Calculated properties

RPBE ΔSCF on r²SCAN+rVV10 geometries run on pristine TiN(100), Cl atom (in Cl2Ti; bonded to Ti, and to Ti of the surface; one of 2 alike) of the adsorbed product of the step TiCl3* → TiCl2* + Cl* (earlier: TiCl4 dissociates at its bond to Cl), adsorbed at an areal density of 0.86/nm² (remark: its lab check passed, but had no case like this; the product may have lower forms) finished: Cl 2p3/2 binding energy (referenced to the Fermi level, calibrated to one measured line) = 199.37 eV
RPBE ΔSCF on r²SCAN+rVV10 geometries run on NiSi(010) (clean surface, Pnma indexing, b = shortest axis), Cl atom (bonded to Si, and to Ni of the surface) of intact adsorbed SiMe2Cl2, adsorbed at an areal density of 0.89/nm² (remark: its lab check passed, but had no case like this; the thin slab distorts; the surface is metastable, as it has a lower form; at best metastable, as a reacted form is lower) finished: Cl 2p3/2 binding energy (referenced to the Fermi level, calibrated to one measured line) = 200.38 eV
r²SCAN ΔSCF on r²SCAN+rVV10 geometries run on bare θ-TaN(0001), ending in Ta, Cl atom (in Cl2Mo; bonded to Mo) of reacted MoCl5 (split into Cl2Mo (on Ta) and 3 × Cl (on Ta)), adsorbed at an areal density of 1.12/nm² (remark: its lab check passed, but had no case like this; the surface is metastable, as it has a lower form; other products may be lower) finished: Cl 2p3/2 binding energy (referenced to the Fermi level, calibrated to one measured line) = 197.85 eV
r²SCAN ΔSCF on r²SCAN+rVV10 geometries run on Ru(0001) with one hcp-bound O atom per four top-layer Ru atoms (2×2 periodicity), Cl atom (bonded to Nb, and to Ru of the surface; one of 2 alike) of intact adsorbed NbCl5, adsorbed at an areal density of 0.99/nm² (remark: its lab check passed, but had no case like this) finished: Cl 2p3/2 binding energy (referenced to the Fermi level, calibrated to one measured line) = 198.53 eV
r²SCAN ΔSCF on r²SCAN+rVV10 geometries run on adsorbate-free Co(0001), Cl atom (bonded to Zr, and to 2 Co of the surface; one of 2 alike) of intact adsorbed ZrCl4, adsorbed at an areal density of 1.19/nm² (remark: its lab check passed, but had no case like this) finished: Cl 2p3/2 binding energy (referenced to the Fermi level, calibrated to one measured line) = 198.96 eV
HSE06 ΔSCF on r²SCAN+rVV10 geometries run on amorphous HfO2 bearing 6.7 OH groups per square nanometer, Cl atom (in Cl5W; bonded to W, and to Hf of the surface) of reacted WCl6 (split into Cl5W (on Hf and O) and Cl (on Hf)), adsorbed at an areal density of 0.84/nm² (remark: its lab check passed, but had no case like this; one small patch, and a learned potential made the glass; other products may be lower) finished: Cl 2p3/2 binding energy (referenced to the vacuum level of the adsorbate-free surface, calibrated to one measured line) = 203.93 eV
r²SCAN ΔSCF on r²SCAN+rVV10 geometries run on bare NiAl(110), Cl atom (bonded to W, and to Al of the surface; Cl-W 2.72 Å, Cl-surface Al 2.27 Å) of intact adsorbed WOCl4, coverage 1.08 per nm² (remark: its lab check passed, but had no case like this; partly dissociated, with a bond stretched by over 18%) finished: Cl 2p3/2 binding energy (referenced to the Fermi level, calibrated to one measured line) = 198.36 eV
PBEsol ΔSCF on r²SCAN+rVV10 geometries run on bare monoclinic ZrO2(-111), Cl atom (bonded to Al, and to Zr of the surface) of intact adsorbed AlMe2Cl, coverage 0.75 per nm² (remark: its lab check passed, but had no case like this) finished: Cl 2p3/2 binding energy (referenced to the vacuum level of the adsorbate-free surface, calibrated to one measured line) = 204.09 eV
PBEsol ΔSCF on r²SCAN+rVV10 geometries run on bare Ti(0001), Cl atom (in Cl2Hf; bonded to Hf, and to 2 Ti of the surface; one of 2 alike) of reacted HfCl4 (split into Cl2Hf (on Ti) and 2 × Cl (on Ti)), coverage 0.84 per nm² (remark: its lab check passed, but had no case like this; other products may be lower) finished: Cl 2p3/2 binding energy (referenced to the Fermi level, calibrated to one measured line) = 199.77 eV
r²SCAN ΔSCF on r²SCAN+rVV10 geometries run on adsorbate-free W(110), Cl atom (bonded to 3 W of the surface) of reacted SiH3Cl (split into SiH3 (on W) and Cl (on W)), adsorbed at an areal density of 0.88/nm² (remark: its lab check passed, but had no case like this; other products may be lower) finished: Cl 2p3/2 binding energy (referenced to the Fermi level, calibrated to one measured line) = 199.61 eV
r²SCAN ΔSCF on r²SCAN+rVV10 geometries run on adsorbate-free Pt(111), Cl atom (bonded to Hf, and to Pt of the surface; one of 3 alike) of intact adsorbed HfCl4, adsorbed at an areal density of 0.94/nm² (remark: its lab check passed, but had no case like this) finished: Cl 2p3/2 binding energy (referenced to the Fermi level, calibrated to one measured line) = 198.01 eV
HSE06 ΔSCF on r²SCAN+rVV10 geometries run on α-cristobalite SiO2(101) surface with 4.9 OCH3 groups per nm², Cl atom (in BCl2; bonded to B; one of 2 alike) of reacted BCl3 (split into BCl2 (on O) and CH3Cl (with CH3 from the slab, with no bond to the surface)), adsorbed at an areal density of 0.61/nm² (remark: its lab check passed, but had no case like this; other products may be lower) finished: Cl 2p3/2 binding energy (referenced to the vacuum level of the adsorbate-free surface, calibrated to one measured line) = 204.80 eV
PBEsol ΔSCF on r²SCAN+rVV10 geometries run on p(2×2) asymmetric-dimer reconstruction of clean Ge(100), Cl atom (bonded to Si; Cl-Si 2.04 Å; one of 4 alike) of intact adsorbed Si2Cl6, adsorbed at an areal density of 0.78/nm² (remark: its lab check passed, but had no case like this; at best metastable, as a reacted form is lower) finished: Cl 2p3/2 binding energy (referenced to the vacuum level of the adsorbate-free surface, calibrated to one measured line) = 204.19 eV
PBEsol ΔSCF on r²SCAN+rVV10 geometries run on amorphous Ta2O5 with 4.7 OH per nm², Cl atom (no bond to the surface; accepting 3 H bonds from O) of reacted SiMe3Cl (split into C3H9Si (on O) and Cl (with no bond to the surface)), coverage 0.79 per nm² (remark: its lab check passed, but had no case like this; one small patch, and a learned potential made the glass; the surface is metastable, as it has a lower form; other products may be lower) finished: Cl 2p3/2 binding energy (referenced to the vacuum level of the adsorbate-free surface, calibrated to one measured line) = 202.15 eV
PBEsol ΔSCF on r²SCAN+rVV10 geometries run on AlN(10-10) with 1 ML of NH2 on Al and 1 ML of H on N (1 ML = one per top-layer atom of that element), Cl atom (bonded to Si; one of 2 alike) of intact adsorbed SiCl4, adsorbed at an areal density of 1.08/nm² (remark: its lab check passed, but had no case like this) finished: Cl 2p3/2 binding energy (referenced to the vacuum level of the adsorbate-free surface, calibrated to one measured line) = 202.17 eV
r²SCAN ΔSCF on r²SCAN+rVV10 geometries run on chlorine-passivated Si0.5Ge0.5(100)-2×1 surface (one Cl on each dimer atom), surface Cl atom (bonded to Al of the adsorbate; 2.2 Å above the adsorbate-free surface's top heavy atom) beside reacted AlEt3 (split into C4H10AlCl (with Cl from the slab, with no bond to the surface) and C2H5 (on Si)), adsorbed at an areal density of 0.82/nm² (remark: its lab check passed, but had no case like this; one random arrangement of the alloy; other products may be lower) finished: Cl 2p3/2 binding energy (referenced to the vacuum level of the adsorbate-free surface, calibrated to one measured line) = 203.63 eV
r²SCAN ΔSCF on r²SCAN+rVV10 geometries run on clean bixbyite In2O3(111) surface, Cl atom (bonded to 2 In of the surface) of reacted SiCl4 (split into Cl3Si (on O) and Cl (on In)), adsorbed at an areal density of 0.56/nm² (remark: its lab check passed, but had no case like this; other products may be lower) finished: Cl 2p3/2 binding energy (referenced to the vacuum level of the adsorbate-free surface, calibrated to one measured line) = 203.36 eV
PBEsol ΔSCF on r²SCAN+rVV10 geometries run on adsorbate-free Cu(100), Cl atom (bonded to 4 Cu of the surface) of adsorbed atomic Cl, adsorbed at an areal density of 0.99/nm² finished: Cl 2p3/2 binding energy (referenced to the Fermi level, calibrated to one measured line) = 198.75 eV
PBEsol ΔSCF on r²SCAN+rVV10 geometries run on fluorinated wurtzite ZnO(10-10), with 11.9 F per nm², Cl atom (bonded to Mo, and to 2 Zn of the surface) of intact adsorbed MoO2Cl2, coverage 0.75 per nm² (remark: its lab check passed, but had no case like this; the surface is metastable, as it has a lower form; partly dissociated, with a bond stretched by over 18%; at best metastable, as a reacted form is lower; a bond of the surface opens) finished: Cl 2p3/2 binding energy (referenced to the vacuum level of the adsorbate-free surface, calibrated to one measured line) = 205.05 eV
PBEsol ΔSCF on r²SCAN+rVV10 geometries run on pristine GaN(10-10), Cl atom (in Cl4Si2; bonded to Si; one of 2 alike) of reacted Si2Cl6 (split into Cl4Si2 (on Ga and N) and 2 × Cl (on Ga)), adsorbed at an areal density of 1.01/nm² (remark: its lab check passed, but had no case like this; other products may be lower) finished: Cl 2p3/2 binding energy (referenced to the vacuum level of the adsorbate-free surface, calibrated to one measured line) = 205.01 eV
RPBE ΔSCF on r²SCAN+rVV10 geometries run on (2×2) phase of fcc-site O on Ir(111) at 1/4 ML coverage, Cl atom (in Cl2Ga; bonded to Ga) of reacted GaCl3 (split into Cl2Ga (on Ir) and Cl (on Ir)), adsorbed at an areal density of 0.98/nm² (remark: its lab check passed, but had no case like this; other products may be lower) finished: Cl 2p3/2 binding energy (referenced to the Fermi level, calibrated to one measured line) = 198.16 eV
r²SCAN ΔSCF on r²SCAN+rVV10 geometries run on clean (101) face of TiO2 in the anatase structure, Cl atom (in Cl3Si; bonded to Si, and to Ti of the surface; one of 2 alike) of reacted SiCl4 (split into Cl3Si (on O and Ti) and Cl (on Ti)), adsorbed at an areal density of 0.86/nm² (remark: its lab check passed, but had no case like this; other products may be lower) finished: Cl 2p3/2 binding energy (referenced to the vacuum level of the adsorbate-free surface, calibrated to one measured line) = 205.62 eV
r²SCAN ΔSCF on r²SCAN+rVV10 geometries run on adsorbate-free Ag(111), Cl atom (bonded to 3 Ag of the surface) of the adsorbed product of the step MoCl5 → MoCl4* + Cl*, adsorbed at an areal density of 0.87/nm² (remark: its lab check passed, but had no case like this; may be in another magnetic state; the product may have lower forms) finished: Cl 2p3/2 binding energy (referenced to the Fermi level, calibrated to one measured line) = 196.06 eV
r²SCAN ΔSCF on r²SCAN+rVV10 geometries run on pristine CoSi2(111) terminated by a complete Si–Co–Si triple layer, Cl atom (bonded to Mo, and to Si and Co of the surface; one of 2 alike) of intact adsorbed MoCl5, adsorbed at an areal density of 0.91/nm² (remark: its lab check passed, but had no case like this; at best metastable, as a reacted form is lower) finished: Cl 2p3/2 binding energy (referenced to the Fermi level, calibrated to one measured line) = 198.83 eV